Calculations on In4As3P (Pmm2) (at 300 K) with r2SCAN+rVV10 yield a cubic anharmonicity of the forces at classical thermal amplitudes as a percentage of the harmonic term of 18, a 100 × τ_4ph⁻¹/τ_total⁻¹ for heat-carrying modes of 29 and a percentage of κ_lat carried by phonon coherences of 0.00.